Calculated properties

## C2H4B7N7 [Pm, No. 6]
r2SCAN, static, by perturbation theory results
static SHG d_max (parallel polarizations): 10.95 pm/V
powder average of the second-order non-linear coefficient d at zero frequency: 7.54 pm/V

## Be5La4B11O27F [P1, No. 1]
r2SCAN, static, by perturbation theory results
static SHG d_max (parallel polarizations): 2.50 pm/V
powder average of the second-order non-linear coefficient d at zero frequency: 1.49 pm/V

## ordered Ga2Te1.75Se1.25 [P1, No. 1]
r2SCAN, static, by perturbation theory results
static SHG d_max (parallel polarizations): 260.04 pm/V
powder average of the second-order non-linear coefficient d at zero frequency: 134.83 pm/V

## Na4Zn3V3O12Cl [P63]
r2SCAN, static, by perturbation theory results
static SHG d_max (parallel polarizations): 2.41 pm/V
powder average of the second-order non-linear coefficient d at zero frequency: 1.35 pm/V

## Nb3TeIBr3Cl3 [P3m1, No. 156]
r2SCAN, static, by perturbation theory results
static SHG d_max (parallel polarizations): 273.18 pm/V
powder average of the second-order non-linear coefficient d at zero frequency: 115.31 pm/V

## ScAl3B4O12 [R32, No. 155]
r2SCAN, static, by perturbation theory results
static SHG d_max (parallel polarizations): 3.13 pm/V
powder average of the second-order non-linear coefficient d at zero frequency: 2.16 pm/V

## Be2LaB3O8 [Cc, No. 9]
r2SCAN, static, by perturbation theory results
static SHG d_max (parallel polarizations): 1.87 pm/V
powder average of the second-order non-linear coefficient d at zero frequency: 1.17 pm/V

## BiKP2S6 [P2_1, No. 4]
r2SCAN, static, by perturbation theory results
static SHG d_max (parallel polarizations): 52.17 pm/V
powder average of the second-order non-linear coefficient d at zero frequency: 24.40 pm/V